Simulation summary

Crystal	System	Functional	Remark	Result
AlCl3 adsorbed on α-cristobalite SiO2(101) with 4.9 NH2 per nm²	coverage 0.61 per nm², intact	r2SCAN+rVV10	the surface is metastable, as it has a lower form	shortest Al-N bond length between adsorbate and surface 1.94 Å; maximum adsorption-induced Al–Cl bond length change 0.070 Å
the reaction cyclo[CCH(O)CH2CH2CCHCH2CH2]* → cyclo[CCH(O)CH2CH2CCHCH2CH]* + H* on Ru(0001)	-	r2SCAN+rVV10//rev-vdW-DF2	the same calculation in rev-vdW-DF2 missed its lab check	intrinsic activation energy of the surface step, from the adsorbed reactant 0.37 eV
a-InGaZnO4 at a low density of 5.24 g/cm³	In atom (with a share of the trapped electrons; neighbours O at 2.07, 2.11 and 2.12 Å; nearest metal In at 2.77 Å; 1.46 Å from the defect) at an O vacancy (charge 0; the missing O was bonded to 3 In and 1 Zn; nearest metals In at 1.5 Å, In at 2.0 Å, Zn at 2.8 Å, In at 2.8 Å and In at 3.3 Å)	LAK ΔSCF on r2SCAN geometries	not checked against measurements; a learned potential made the glass	XPS chemical shift ΔEb of the In 3d level relative to its mean in the defect-free film -0.27 eV
surface reaction MoO2Cl2(ads) + Si(ads) → MoO2Cl(ads) + SiCl(ads) on Mo(110) bearing 16.9 preadsorbed Si per nm²	supercell area of 1.12 nm²	rev-vdW-DF2	this method missed its lab check on clean surfaces' barriers; the surface itself rearranges; the layer rearranges into a higher form than its reference, and a lower one may exist; a ligand has nearly left the adsorbed molecule	energy barrier measured from the isolated adsorbed reactants 0.68 eV
F-terminated Si(100)-(2×1) (one F per dimer atom)	etch step (*Ge)2(*SiF)SiF + HF(g) → (*Ge)(*SiF)SiF2 + *GeH (HF breaking the Si-Ge back bond; Ge in place of two of the site's Si neighbours), cell area 1.18 nm²	r2SCAN+rVV10	-	newly formed Si–F bond distance in the product state 1.59 Å; newly formed Ge–H bond distance in the product state 1.54 Å
aqueous cleavage of the Si-O bond of SiH(SiH3)2-OH (a cluster model of silicon) by HF2⁻	microsolvated by 3 extra waters, 1 mol/L etchant, associative route	PBE0-D3(BJ)/SMD//B3LYP-D4	this method missed its lab check; the change with temperature is unreliable	base-10 logarithm of the per-bond Eyring rate in s⁻¹ at 80 °C and an etchant concentration of 1 mol L⁻¹ 2.9
hydroxylated β-Ga2O3(010), with 5.8 terminal OH and 5.8 bridging OH per nm²	etch step *Ga + *OH + HF(g) → *Ga-F + H2O(g) (HF turning OH into H2O), cell area 1.37 nm²	transition-state theory on RPBE//r2SCAN+rVV10	not checked against measurements; the products lie above the transition state	common logarithm of the rate coefficient in s⁻¹ for crossing the barrier from the adsorbed state at 25 °C 8.5; common logarithm of the rate coefficient in s⁻¹ for crossing the barrier from the adsorbed state at 250 °C 10.4; common logarithm of the rate coefficient in s⁻¹ for crossing the barrier from the adsorbed state at 600 °C 11.4
gas-phase reaction WI3 → WI2 + I	-	CCSD(T)//PBE0-D3(BJ)	not checked against measurements	ΔH_rxn at 298 K 293.2 kJ/mol
amorphous HfO2 with 6.7 OH per nm²	MoO2Cl2 adsorbed on a full inhibitor layer of acetic acid (bound by AcOH + OH* → C2H3O2* + H2O; 6.7 per nm²), 1.19 nm² cell	optB88-vdW//r2SCAN+rVV10	not checked against measurements; one patch of a glass that a learned potential made	E_ads of the molecule (negative = bound) -1.08 eV
decomposition SiClI* → SiCl* + I* over Si-terminated PtSi(011), indexed with b < a < c	-	RPBE//rev-vdW-DF2	not checked against measurements	reaction energy at infinite separation of the adsorbed species -0.57 eV
the transition state of the gas-phase ligand exchange MoH2Cp2 + AlH3 → MoH3Cp + AlH2Cp	singlet path, step 1 of 2	ωB97X-D3(BJ)	-	d(Al–C) for the bond formed by the reaction 2.21 Å; Mayer bond order of the new Al–C bond made by the reaction 0.50
amorphous Si3N4 surface with 4.3 NH2 nm⁻² and 4.3 NH nm⁻²	reaction N-H* + WF6 → N-WF5* + HF at a full inhibitor layer of acetylacetone (enol) (bound by Hacac + NH2* → C5H7O2* + NH3; 3.4 per nm²), less one molecule per cell,, 10 Pa gas pressure, 1.16 nm² cell	transition-state theory on r2SCAN+rVV10	not checked against measurements; from a constrained structure, not a true saddle; its edge-sharing tetrahedra may be unusually reactive; one patch of a glass that a learned potential made; the slab has a lower form; with estimated vibrations	Arrhenius parameter Ea for the rate constant from the adsorbed state at 400 °C 1.35 eV; log10 of the prefactor of the reaction from the adsorbed state in s⁻¹ at 400 °C 12.7; log k (base 10, k in s⁻¹) for the surface reaction from the adsorbed state at 400 °C 2.5; decadic logarithm of the reverse reaction rate constant, k in s⁻¹, at 400 °C 12.9; log10 of the fraction of impinging molecules that react at 400 °C -10.6
amorphous indium gallium zinc oxide with an atomic ratio of In:Ga:Zn = 10:1:1	In atom (neighbours O at 2.09, 2.09, 2.16, 2.18 and 2.28 Å; nearest metal In at 3.36 Å; 2.5 Å from the defect) at an O vacancy (charge +2; the missing O was bonded to 3 In; nearest metals In at 2.3 Å, In at 2.3 Å, In at 2.5 Å, In at 3.1 Å and In at 3.2 Å)	LAK ΔSCF on r2SCAN geometries	not checked against measurements; a learned potential made the glass; without the cell's charged background, about 0.2 eV higher per unit of positive charge	XPS chemical shift ΔEb of the In 3d level relative to its mean in the defect-free film 0.45 eV
gas-phase dissociative ionization e⁻ + PhCF3 → C7H5F2⁺ (SMILES F[C](F)c1ccccc1) + F + 2 e⁻	parent molecule: trifluoromethylbenzene	PBE0-D3(BJ)//ωB97X-D3(BJ)	-	thermochemical reaction threshold ΔE(0 K) 11.80 eV
cubic In2O3	substitutional chlorine on the oxygen site (Cl_{O}), charge +1, atom: In with 5 O at 2.07 to 2.20 Å and 1 Cl at 2.49 Å, 2.5 Å from the defect	r2SCAN ΔSCF	such values missed their lab check, which had only other elements	In 3d XPS chemical shift vs. the equivalent site in the defect-free crystal 0.71 eV; In 3d XPS chemical shift vs. the mean of all indium sites in the defect-free crystal 0.67 eV; initial-state term of ΔEB(In 3d) (defective minus perfect crystal, same site) 0.78 eV; screening contribution to the In 3d binding-energy shift with respect to the corresponding site in the pristine crystal -0.07 eV
Σ11 (77-1)/(-5-57)[1-10] asymmetric tilt grain boundary in fcc Rh	-	PBEsol + Landauer transport	the same calculation in r2SCAN missed its lab check	AR 0.382 fΩ m²; mean electron reflection probability for incidence from the (77-1) grain 47.2 %; mean electron reflection probability for incidence from the (-5-57) grain 45.5 %; G/A (Landauer) 1.213 ×10¹⁵ S/m²